First-principles data

Zr3Ir2Sn3 (P-62m) was studied in r²SCAN, where its number of electrons in occupied 4d states per Zr atom equals 3.1, its occupied Zr 4d band centre relative to EF equals -2.90 eV, its number of electrons in occupied 5d states per Ir atom equals 8.0, its occupied Ir 5d band centre relative to EF equals -3.24 eV, its number of electrons in occupied 5s states per Sn atom equals 1.4 and its occupied Sn 5s band centre relative to EF equals -8.01 eV. Within r²SCAN, disodium triselenide (Pnma) is found to have an energy spacing of the two uppermost valence bands of 0.00 eV. Y3Ga5HfO14 (P321) was studied in r²SCAN, where its average volume per atom equals 12.3 A^3/atom. Within r²SCAN, Ca8NiAu2 (C2/m) is found to have a volume-normalized absorption cross section of a small nanosphere in water (400–700 nm) of 51 μm²/μm³ and a volume-normalized absorption cross section of a small nanosphere in water (700–1350 nm) of 6.5 μm²/μm³. Within r²SCAN, LaSc(AsO4)2 (P-3m1) is found to have a Sc quadrupolar coupling magnitude of 15.3 MHz, a Sc NQR frequency ν_NQR (highest line) of 3.28 MHz, an electric field gradient Vzz at As of -5.13 ×10²¹ V/m², a (Vxx − Vyy)/Vzz at the As site of 0.00, an As quadrupolar coupling magnitude of 38.6 MHz and an As NQR frequency ν_NQR (highest line) of 19.3 MHz. ScMgPt2Ga4 (Amm2) was studied in r²SCAN, where its reflectivity for light of wavelength 450 nm equals 54 %, its reflectivity for light of wavelength 550 nm equals 54 %, its reflectivity for light of wavelength 633 nm equals 54 % and its reflectivity for light of wavelength 650 nm equals 54 %. SrPd4AlSn2 (R-3m) was studied in r²SCAN, where its plasma energy ħω_p equals 5.55 eV, its root-mean-square Fermi velocity equals 7.65 ×10⁵ m/s, its ρλ equals 12.9 ×10⁻¹⁶ Ω m², its lowest free-carrier plasma energy equals 3.69 eV, its max. plasma freq. equals 6.27 eV and its ρ0λ along the best axis equals 10.6 ×10⁻¹⁶ Ω m². Within r²SCAN, Nb2VZn (P4/mmm) is found to have a nearest-neighbour Nb–V distance of 2.72 Å and a nearest-neighbour Nb–Zn distance of 2.77 Å. Sr2CoZnN (P4/mmm) was studied in r²SCAN, where its stiffness matrix element C11 equals 109 GPa, its stiffness matrix element C12 equals 16.2 GPa, its stiffness matrix element C13 equals 21.4 GPa, its stiffness matrix element C33 equals 219 GPa, its stiffness matrix element C44 equals 29.1 GPa and its stiffness matrix element C66 equals 13.0 GPa. Within r²SCAN, Eu2Pb (Pnma) is found to have a calculated bandgap of 0.00 eV. Ba3CdTi2O8 (P-3m1) was studied in r²SCAN, where its energy spacing of the two uppermost valence bands equals 0.00 eV. Within r²SCAN, Ni3Ir (P6_3/mmc) is found to have a mean atoms-in-molecules (AIM) charge on Ni of 0.17 e and a mean atoms-in-molecules (AIM) charge on Ir of -0.51 e. Ba2InZrO6 (Fm-3m) was studied in r²SCAN, where its unscreened Drude ħω_p equals 2.15 eV, its lowest plasmon energy equals 1.38 eV, its photon-energy span of the clear window above the plasmon equals 4.44 eV, its solar absorptivity of the opaque material equals 76 %, its visible light transmittance of a 10 nm film equals 97 % and its absorptive part ε2 of the interband dielectric function averaged from 800 to 2500 nm equals 1.7. Within r²SCAN, V2NiRh5 (I4/mmm) is found to have a nearest-neighbour Ni–Rh distance of 2.63 Å, a distance between nearest rhodium atoms of 2.63 Å and a nearest-neighbour V–Rh distance of 2.63 Å. Ba6PS4 (Cmcm) was studied in r2SCAN+rVV10, where its electric field gradient Vzz at P equals -3.51 ×10²¹ V/m² and its (Vxx − Vyy)/Vzz at the P site equals 0.72. Sm2CoPdO6 (P2_1/c) was studied in r2SCAN+U, where its electric field gradient Vzz at Co equals 8.96 ×10²¹ V/m², its (Vxx − Vyy)/Vzz at the Co site equals 0.66, its Co quadrupolar coupling magnitude equals 91.0 MHz and its Co NQR frequency ν_NQR (highest line) equals 18.6 MHz.